First-principles data

r2SCAN run on ScPd4Sb (C2/m) finished: reflectivity (450 nm) = 47 %, reflectivity (550 nm) = 46 %, reflectivity (633 nm) = 48 %, reflectivity (650 nm) = 48 %
r2SCAN run on tetragonal MgYLa4 (P4/mmm) finished: reflectivity (450 nm) = 66 %, reflectivity (550 nm) = 64 %, reflectivity (633 nm) = 64 %, reflectivity (650 nm) = 64 %
r2SCAN run on tetragonal GaTaPt2 (P4/mmm) finished: reflectivity (450 nm) = 48 %, reflectivity (550 nm) = 50 %, reflectivity (633 nm) = 56 %, reflectivity (650 nm) = 57 %
r2SCAN run on MoPt2-type Pt2W finished: reflectivity (450 nm) = 57 %, reflectivity (550 nm) = 54 %, reflectivity (633 nm) = 55 %, reflectivity (650 nm) = 57 %
r2SCAN run on Zr2Ti3Si4 (P21/c) finished: reflectivity (450 nm) = 45 %, reflectivity (550 nm) = 49 %, reflectivity (633 nm) = 50 %, reflectivity (650 nm) = 49 %
r2SCAN run on orthorhombic NiMg4Y (Pmma) finished: reflectivity (450 nm) = 63 %, reflectivity (550 nm) = 67 %, reflectivity (633 nm) = 66 %, reflectivity (650 nm) = 66 %
r2SCAN run on tetragonal Ni9MnSi2 (P4/mmm) finished: reflectivity (450 nm) = 60 %, reflectivity (550 nm) = 63 %, reflectivity (633 nm) = 66 %, reflectivity (650 nm) = 66 %
r2SCAN run on rhombohedral SrGe2 (R-3m) finished: reflectivity (450 nm) = 51 %, reflectivity (550 nm) = 47 %, reflectivity (633 nm) = 43 %, reflectivity (650 nm) = 43 %
r2SCAN run on orthorhombic AuSrBaGe2Si (Fmmm) finished: reflectivity (450 nm) = 43 %, reflectivity (550 nm) = 43 %, reflectivity (633 nm) = 42 %, reflectivity (650 nm) = 41 %
r2SCAN run on Y3Pt4Al2 (C2/m) finished: reflectivity (450 nm) = 44 %, reflectivity (550 nm) = 45 %, reflectivity (633 nm) = 56 %, reflectivity (650 nm) = 57 %
r2SCAN run on rhombohedral Nb6Sr7O21 (R-3) finished: reflectivity (450 nm) = 12 %, reflectivity (550 nm) = 9 %, reflectivity (633 nm) = 6 %, reflectivity (650 nm) = 6 %
r2SCAN run on PdCu5Au4 (P4/mmm) finished: reflectivity (450 nm) = 54 %, reflectivity (550 nm) = 64 %, reflectivity (633 nm) = 71 %, reflectivity (650 nm) = 72 %
r2SCAN run on monoclinic Ga3Pt2Ca2Ge (Cm) finished: reflectivity (450 nm) = 49 %, reflectivity (550 nm) = 49 %, reflectivity (633 nm) = 52 %, reflectivity (650 nm) = 54 %
r2SCAN run on hexagonal Sn3ZnZr5 (P6_3/mcm) finished: reflectivity (450 nm) = 45 %, reflectivity (550 nm) = 49 %, reflectivity (633 nm) = 48 %, reflectivity (650 nm) = 48 %
r2SCAN run on tetragonal GaZr2Sc (P4/mmm) finished: reflectivity (450 nm) = 53 %, reflectivity (550 nm) = 60 %, reflectivity (633 nm) = 67 %, reflectivity (650 nm) = 66 %
r2SCAN+rVV10 run on La6IrP2S3 (C2/m) finished: reflectivity (450 nm) = 33 %, reflectivity (550 nm) = 29 %, reflectivity (633 nm) = 21 %, reflectivity (650 nm) = 19 %